We ran DFT (r2SCAN) on Na2Mg2AsP (P4mm) and found that its in-plane (ab) hole effective mass is 0.52 mₑ and its c-axis hole mass mh,c is 3.1 mₑ.

When half-Heusler BiPtDy is calculated with DFT (r2SCAN), the N(EF) with SOC is 0.03 per eV per atom.